Simulation summary

Compound; Space group; Case; Method; Remark; Result
monoclinic MgHg4Te5; Cm, monoclinic; Te-site Sb (site 5 of 5), 1 in every 15 substituted; MS1; doubtful: it includes the strain energy of another functional's geometry; substitution energy 1.1 eV
tetragonal Pd4AgZn5; P4/mmm, tetragonal; Ag-site Pt, 1 in every 4 substituted; DFT (LDA); doubtful: it includes the strain energy of another functional's geometry; substitution energy -1.2 eV
Ti2FePt; P4/mmm; (110) surface, 4.0 Å film; mBEEF; doubtful: it includes the strain energy of another functional's geometry; surface energy 2.1 J/m2
Cu2SiSeTe2; Cmc21; -; DFT-r2SCAN; -; "lattice constant a 12.33 Å; lattice constant b 7.024 Å; lattice constant c 6.693 Å; density 5.608 g/cm³; mean distance to the nearest neighbour 2.431 Å; shortest distance between two atoms 2.376 Å"
TaVCu; Cmmm; -; DFT-PBEsol; -; "density of states within about 0.4 eV of the Fermi level 0.839 states/eV per atom; energy of mixing from V2Cu and Ta2Cu in the Fmmm structure 18.97 meV/atom"
tetragonal Zr2Ir3PtSi4; P-4m2, tetragonal; neutral Zr vacancy, 30-site supercell, all Δμ = 0 relative to the elemental phases; DFT-HSE06; doubtful: it includes the strain energy of another functional's geometry; formation energy 4.1 eV
cubic GdPd2In(110) surface; Fm-3m, cubic; thickness t = 7.1 Å; PBEsol+DMFT; 4f levels left out; computed band gap 0.0 eV
trigonal Hf5VC2N4; P3m1, trigonal; -; DFT-PBEsol; -; density of states within about 0.4 eV of the Fermi level 0.328 states/eV per atom
cubic NaSr4B3N6; Im-3m, cubic; neutral Na self-interstitial, 28-atom supercell; DFT-PBEsol; -; "computed widest gap near the Fermi level 1.537 eV; computed gap between filled and empty levels 0.000 eV"
Mn3SnN; Pm-3m; C substituting for N, 1 in 7; DFT-HSE06; -; "net spin moment of the cell 68.28 μB; largest spin moment on one atom 3.077 μB"
tetragonal NpAsS(100) surface; P4/nmm, tetragonal; thickness t = 5.7 Å; SOGGA; -; "density of states within about 0.2 eV of the Fermi level 2.107 states/eV per atom; spin polarisation near the Fermi level 96.90 %; largest spin moment on one atom 3.566 μB"
rhombohedral Co3NiO8; R-3m, rhombohedral; -; rVV10; -; formation energy -1.0 eV/atom